Simulation summary

rev-vdW-DF2 with HSE06 band edges predicts that substitutional phosphorus on the gallium site in rhombohedral GaInZnO$_{4}$ [R3m, no. 160] (each chemical potential set to the energy per atom of the pure element) (remark: not checked against measurements) has a formation energy with Fermi level in mid gap of -0.78 eV and a most stable charge with Fermi level in mid gap of 2 e.

r2SCAN predicts that the 180° domain wall on (110) in polar orthorhombic (Pca21) ZrO2 (a twin that exchanges a and b, by the operation (b,-a,-c)) (remark: not checked against measurements; the cell's two walls differ) has a wall energy of 485 mJ/m².

rev-vdW-DF2//r²SCAN+rVV10 predicts that the reaction Hf(OtBu)4 → Hf(OtBu)3* + OtBu* (Hf(OtBu)4 = tetrakis(tert-butoxo)hafnium) at a full inhibitor layer of ethanol (bound by EtOH → C2H5O* + ½ H2; 5.7 per nm²) on bare Ru(0001) surface (simulation cell cross-section 1.57 nm²) (remark: not checked against measurements; from a constrained structure, not a true saddle; the inhibitors move aside, over an unknown barrier) has a transition-state energy (relative to the separated reactants) of 3.31 eV, an activation barrier (from the adsorbed state) of 4.04 eV and a shift of the transition-state energy by the inhibitor (inhibited less uninhibited surface, each at its best site) of 4.97 eV.

harmonic transition-state theory on optB88-vdW//rev-vdW-DF2 gives the loss of one H atom from adsorbed CH$_{3}$CH$_{2}$C(O)CHCHCHCHCH to the Mo(110) surface, leaving CH$_{3}$CH$_{2}$C(O)CHCHCCHCH* and H* (remark: the same calculation in rev-vdW-DF2 missed its lab check on barriers) a log10 of the forward rate constant in s⁻¹ (200 °C) of 9.9, a log10 of the forward rate constant in s⁻¹ (300 °C) of 10.5, a log10 of the forward rate constant in s⁻¹ (400 °C) of 11.0 and a log10 of the backward rate constant in s⁻¹ (300 °C, per site at unit coverages) of 5.4.

optB88-vdW//r²SCAN+rVV10 gives HfCl4 adsorbed on amorphous SiO$_{2}$ with 4.1 OH/nm² (simulation cell cross-section 1.45 nm²) (remark: not checked against measurements; one patch of a glass that a learned potential made; the slab has a lower form) a molecular adsorption energy (negative if bound) of -1.28 eV.

transition-state theory on ωB97M-V//r²SCAN+rVV10 predicts that the reaction N-H* + B2H6 → N-B2H5* + H2 on amorphous Si$_{3}$N$_{4}$ surface with 4.3 NH$_{2}$ nm⁻² and 4.3 NH nm⁻² (1.16 nm² supercell, gas pressure 10 Pa) (remark: r2SCAN+rVV10 missed its lab check on sticking probabilities; a higher saddle may lie on the way; its edge-sharing tetrahedra may be unusually reactive; one patch of a glass that a learned potential made; other bonds change too; the saddle may be that of another motion; the slab has a lower form; with estimated vibrations) has a log10 of the net rate per site in s⁻¹, ignoring competing reactions (150 °C) of -18.2, a log10 of the net rate per site in s⁻¹, ignoring competing reactions (250 °C) of -14.5, a log10 of the net rate per site in s⁻¹, ignoring competing reactions (350 °C) of -12.0 and a log10 of the net rate per site in s⁻¹, ignoring competing reactions (450 °C) of -10.1.

RPBE at r²SCAN's lattice gives the tin-hydrogen pair (Sn$_{Si}$–H$_{i}$) in diamond cubic Si [Fd$\bar{3}$m, no. 227] (charge +1, Cs symmetry, local vibrational mode: the highest of 2, mainly a stretch of Si-H) (remark: rough, as the stretch pulls hard on its neighbours) a harmonic wavenumber (64-site cell, one k-point) of 2003 cm-1.

r²SCAN-D4//ωB97X-D3(BJ) gives the gas-phase DI channel e⁻ + BrCN → 2e⁻ + CBr⁺ + N (parent molecule: cyanogen bromide) a thermochemical threshold energy at 0 K of 16.75 eV.

transition-state theory on r²SCAN+rVV10 gives the reaction MoCl5 → MoCl5* (between the inhibitors) at a full inhibitor layer of iodoethane (bound by EtI → C2H4* + I* + ½ H2; 2.7 per nm²) on bare W(110) surface (1.48 nm² supercell, gas pressure 10 Pa) (remark: not checked against measurements; from a constrained structure, not a true saddle; the adsorbed precursor is ionized, so this holds only at about one per cell; the inhibitors move aside, over an unknown barrier; the top may be a constrained point on the way into the layer; with estimated vibrations) a Arrhenius activation energy of the reaction from the adsorbed state (400 °C) of 0.11 eV, a log10 of the prefactor of the reaction from the adsorbed state in s⁻¹ (400 °C) of 12.2, a log10 of the rate constant of the reaction from the adsorbed state in s⁻¹ (400 °C) of 11.4 and a log10 of the forward rate per site in s⁻¹, ignoring the reverse reaction (400 °C) of 4.1.

r2SCAN predicts that Sr and Sn co-doped wurtzite GaN (12.5% and 12.5% of cation sites, respectively) (cell and ions relaxed to zero stress, single Ga$_{36}$Sr$_{6}$Sn$_{6}$N$_{48}$ SQS cell) (remark: the same calculation in r2SCAN+rVV10 missed its lab check; the gap is narrow, which makes responses unsure) has an optical permittivity perpendicular to c of 6.14 and an optical permittivity along c of 6.28.

r²SCAN+rVV10 gives H2 adsorbed on a full inhibitor layer of trichloro(propyl)silane (bound by Si(nPr)Cl3 + H* → SiC3H7Cl2* + HCl; 2.7 per nm²) on amorphous Al2O3 with 7.2 OH per nm² (1.11 nm² cell) (remark: one patch of a glass that a learned potential made; the slab has a lower form) a shortest distance from the molecule's H to the surface's Al of 3.15 Å and a net Bader charge of the adsorbed molecule of 0.00 e.

r²SCAN on r²SCAN+rVV10 geometries predicts that a C atom (in C6H16HfN2; bonded to 3 H and C; C-C 1.53 Å) of the adsorbed product of the step O-H* + O-Hf(NEtMe)3* → (O)2Hf(NEtMe)2* + HNEtMe (earlier: Hf(NEtMe)4 binds at O-H and loses NEtMe as HNEtMe) on OH-terminated m-HfO$_{2}$($\bar{1}$11) (terminal OH: 2.3 nm⁻², bridging OH: 2.3 nm⁻²) (surface concentration Γ = 0.76 nm⁻²) (remark: the product may have lower forms) has a Bader charge of C (ground state) of 0.00 e, a Bader charge of C (with the core hole, counting its charge) of -1.11 e and an adsorbate's gain of Bader electrons with the core hole (which overstates the charge transfer) of 0.16.

r2SCAN predicts that Ru substituting for Ti in amorphous Ti$_{42}$Si$_{8}$N$_{50}$ (site-averaged) (remark: a learned potential made the glass) has a Bader charge of Ru of 0.32 e, a Bader volume of Ru of 15.8 Å³, a magnetic moment of Ru of 0.0 μB and a distance from Ru to its nearest atom of 2.04 Å.

B2GP-PLYP-D3(BJ)//ωB97X-D3(BJ) predicts that the Be–Br bond in gas-phase BeBr (remark: not checked against measurements) has a bond dissociation energy at 0 K of 3.25 eV.

r2SCAN gives an extra Si atom in amorphous W2N (relaxed from the largest voids, mean over sites) (remark: not checked against measurements; a learned potential made the glass; the glass settled further at some sites) a solution energy (against bulk Si) of 0.30 eV.

RPBE gives interfacial Sn in the Cu(111)/N-TiN(111) coincidence interface (N-terminated TiN) (one solute per 0.66 nm² of interface, lattice-matched at 4:3 surface cells with a 30° twist, mismatch strain of -2.4% and -2.4% taken up by TiN) (remark: not checked against measurements; an idealized interface, with no sites tried inside the TiN) a segregation energy from a substitutional site in bulk Cu (negative if bound) (most stable site) of 0.00 eV.